Calculated properties

Cs$_{4}$(CN)Br$_{3}$ [Aem2, No. 39], element: C | GIPAW in r²SCAN-L, on the structure from r²SCAN | mean shift of ¹³C 168.2 ppm | largest span of ¹³C's shielding 379 ppm